Computed values

Compound & Space group & Case & Functional & Remark & Result \\
\hline
SrAu2Al2 & P4/nmm & (100) surface, 6.7 Å film & HSE06 hybrid DFT & doubtful & density of states within about 0.2 eV of the Fermi energy 0.346 states/eV per atom \\
GeBiTe3 & P21/m & sheet, 1 layer & MS-B86bl & doubtful & density of states within about 0.2 eV of the Fermi energy 0.481 states/eV per atom \\
Ir$_{5}$MoV$_{4}$ & P4/mmm & - & SCAN+rVV10 & - & density of states within about 0.2 eV of the Fermi energy 0.941 states/eV per atom \\
VCr2Mn & I4/mmm & (100) surface, 10.0 Å film & DFT (PBEsol) & - & density of states within about 0.2 eV of the Fermi energy 0.985 states/eV per atom \\
ScCuGe & P-62m & (10-10) surface, 11.1 Å film & HISS & - & density of states within about 0.2 eV of the Fermi energy 0.152 states/eV per atom \\
CaSr$_{8}$(1 0 0) surface & I4/mmm & t$_{film}$ = 12.4 Å & r²SCAN+rVV10 & doubtful & density of states within about 0.2 eV of the Fermi energy 1.403 states/eV per atom \\
L10 IrNb(1 0 1) surface & - & t$_{film}$ = 9.1 Å & HISS & doubtful: the cells may differ in a second way, such as a distortion that only some of them made, so their differences needn't come from the stated change & density of states within about 0.2 eV of the Fermi energy 0.647 states/eV per atom \\
SnMg$_{7}$(1 0 0) surface & I4/mmm & t$_{film}$ = 6.7 Å & HSE06 hybrid DFT & - & density of states within about 0.2 eV of the Fermi energy 0.416 states/eV per atom \\
Cu$_{3}$Ni$_{7}$ & C2/m & - & DFT (PBEsol) & - & density of states within about 0.2 eV of the Fermi energy 1.235 states/eV per atom; spin polarization around the Fermi energy -58.42 %; G$_{VRH}$ 88.08 GPa; modulus of elasticity (Hill average) 232.0 GPa; largest single-site spin moment (m$_{max}$) 0.473 Bohr magnetons; Voigt-Reuss-Hill Poisson ratio ν$_{VRH}$ 0.317 \\
Cu$_{2}$PdY$_{3}$(1 1 0) surface & P4/mmm & t$_{film}$ = 9.7 Å & rVV10 & - & density of states within about 0.2 eV of the Fermi energy 0.870 states/eV per atom \\
Ni$_{2}$ZrSi$_{2}$ & I4/mmm & - & HSE06 hybrid DFT & - & density of states within about 0.2 eV of the Fermi energy 0.370 states/eV per atom \\
Fe$_{3}$W$_{2}$P(10$\bar{1}$0) surface & P6$_{3}$/mmc & t$_{film}$ = 12.3 Å & HSE06 hybrid DFT & - & density of states within about 0.2 eV of the Fermi energy 0.334 states/eV per atom; spin polarization around the Fermi energy 1.30 %; largest single-site spin moment (m$_{max}$) 3.128 Bohr magnetons \\
Mn3Fe3Co & R3m & (11-20) surface, 6.1 Å film & r2SCAN meta-GGA & not the ground state & density of states within about 0.2 eV of the Fermi energy 0.635 states/eV per atom; spin polarization around the Fermi energy -51.95 %; largest single-site spin moment (m$_{max}$) 4.197 Bohr magnetons \\
CoIr$_{3}$ & - & (100)-oriented film, around 8 Å in thickness & r2SCAN meta-GGA & - & density of states within about 0.2 eV of the Fermi energy 1.019 states/eV per atom; spin polarization around the Fermi energy -16.37 %; largest single-site spin moment (m$_{max}$) 2.164 Bohr magnetons \\
VCr2Pt8 & Immm & (001) surface, 17.3 Å film & DFT (PBEsol) & - & density of states within about 0.2 eV of the Fermi energy 0.867 states/eV per atom; spin polarization around the Fermi energy 34.16 %; largest single-site spin moment (m$_{max}$) 2.768 Bohr magnetons \\
In$_{2}$Ag$_{2}$Au$_{3}$(0 0 1) surface & C2/m & t$_{film}$ = 12.9 Å & DFT (PBEsol) & - & density of states within about 0.2 eV of the Fermi energy 0.307 states/eV per atom \\
FeMn & R$\bar{3}$m & - & OFR2 & - & density of states within about 0.2 eV of the Fermi energy 1.130 states/eV per atom; average Fermi velocity 4.008 10⁵ m/s; spin polarization around the Fermi energy 14.55 %; largest single-site spin moment (m$_{max}$) 0.927 Bohr magnetons \\
Ba2Zn2SiSn & P-6m2 & (11-20) surface, 6.7 Å film & DFT-LDA & - & density of states within about 0.2 eV of the Fermi energy 0.498 states/eV per atom \\
CoZrHfSi$_{2}$(0 1 0) surface & C2/m & t$_{film}$ = 7.7 Å & r²SCAN+rVV10 & - & density of states within about 0.2 eV of the Fermi energy 0.833 states/eV per atom \\
Y$_{3}$Se$_{2}$ & R$\bar{3}$c & - & HSEsol & - & density of states within about 0.2 eV of the Fermi energy 0.620 states/eV per atom \\
AlAu$_{2}$(0 1 0) surface & Cmc2$_{1}$ & t$_{film}$ = 4.4 Å & BEEF-vdW & - & density of states within about 0.2 eV of the Fermi energy 0.328 states/eV per atom \\
Ru$_{2}$Cr(0 0 1) surface & C2/m & t$_{film}$ = 12.0 Å & DFT (PBEsol) & - & density of states within about 0.2 eV of the Fermi energy 1.161 states/eV per atom; spin polarization around the Fermi energy 4.37 %; largest single-site spin moment (m$_{max}$) 1.653 Bohr magnetons \\
TiHfN$_{2}$(10$\bar{1}$0) surface & P$\bar{3}$m1 & t$_{film}$ = 8.9 Å & DFT-LDA & - & density of states within about 0.2 eV of the Fermi energy 0.390 states/eV per atom \\
RuCo2Ni2 & C2/m & - & HSE06 hybrid DFT & - & density of states within about 0.2 eV of the Fermi energy 0.437 states/eV per atom; spin polarization around the Fermi energy -44.38 %; largest single-site spin moment (m$_{max}$) 2.009 Bohr magnetons \\
HfZrCoNi & Amm2 & (110) surface, 6.3 Å film & DFT (PBEsol) & - & density of states within about 0.2 eV of the Fermi energy 0.934 states/eV per atom \\
MoHfGe(0 0 1) surface & Pnma & t$_{film}$ = 8.3 Å & r²SCAN+D3(BJ) & - & density of states within about 0.2 eV of the Fermi energy 0.574 states/eV per atom \\
NbV2Ga2 & C2/m & (001) surface, 14.5 Å film & HSE03 & doubtful: the cells may be in different spin or electronic states, so their differences needn't come from the stated change & density of states within about 0.2 eV of the Fermi energy 0.564 states/eV per atom \\
CoFe$_{3}$Mn(1 0 0) surface & Imm2 & t$_{film}$ = 6.0 Å & r2SCAN meta-GGA & - & density of states within about 0.2 eV of the Fermi energy 0.890 states/eV per atom; spin polarization around the Fermi energy -63.44 %; largest single-site spin moment (m$_{max}$) 3.783 Bohr magnetons \\
Fe2Pt3Al & Cmmm & (010) surface, 5.8 Å film & DFT (PBEsol) & - & density of states within about 0.2 eV of the Fermi energy 0.752 states/eV per atom; spin polarization around the Fermi energy -60.19 %; largest single-site spin moment (m$_{max}$) 3.178 Bohr magnetons \\
Rh$_{3}$ZrY$_{2}$(10$\bar{1}$0) surface & P$\bar{3}$m1 & t$_{film}$ = 4.1 Å & HSE06 hybrid DFT & - & density of states within about 0.2 eV of the Fermi energy 0.764 states/eV per atom \\
VNb$_{4}$Ge$_{3}$(1 0 1) surface & I4/mcm & t$_{film}$ = 11.2 Å & DFT (PBEsol) & - & density of states within about 0.2 eV of the Fermi energy 0.657 states/eV per atom \\
Ru$_{2}$ZrSc(1 1 0) surface & Fm$\bar{3}$m & t$_{film}$ = 9.0 Å & WC & - & density of states within about 0.2 eV of the Fermi energy 0.929 states/eV per atom \\